First-principles data

DFT-PBE run on delafossite silver indium oxide [R-3m], neutral vacancy on the In sublattice, supercell of 28 atoms (remark: doubtful) finished: net spin magnetisation per cell = 0.348 μB, highest spin magnetic moment among all atomic sites = 0.031 μB
DFT-PBEsol run on α-CsCl [Pm-3m], neutral F interstitial, 32-atom cell finished: net spin magnetisation per cell = 1 μB, highest spin magnetic moment among all atomic sites = 0.366 μB
DFT-PBE run on MgGe2O5 [Pc], N incorporated on the O sublattice (site 2 of 10), 1-in-20 replacement finished: net spin magnetisation per cell = 1 μB, highest spin magnetic moment among all atomic sites = 0.539 μB
DFT-r2SCAN run on elpasolite (dipotassium sodium hexafluoroaluminate), Pb incorporated on the Na sublattice, 1-in-4 replacement finished: net spin magnetisation per cell = 0.999 μB, highest spin magnetic moment among all atomic sites = 0.271 μB
DFT-PBEsol run on β-germanium nitride [P6_3/m], C incorporated on the N sublattice (site 1 of 2), 1-in-16 replacement finished: net spin magnetisation per cell = 1 μB, highest spin magnetic moment among all atomic sites = 0.373 μB
DFT-PBE run on In2AlGaO6 [R3], neutral vacancy on the Ga sublattice, supercell of 40 atoms finished: net spin magnetisation per cell = 2.999 μB, highest spin magnetic moment among all atomic sites = 0.377 μB
HSEsol run on rock-salt CaTe [Fm-3m], neutral Cu interstitial, 32-atom cell (remark: doubtful) finished: net spin magnetisation per cell = 1 μB
DFT-PBEsol run on aluminum monoxycarbide [P-6m2], neutral vacancy on the C sublattice, supercell of 32 atoms (remark: doubtful) finished: net spin magnetisation per cell = 0.374 μB, highest spin magnetic moment among all atomic sites = 0.037 μB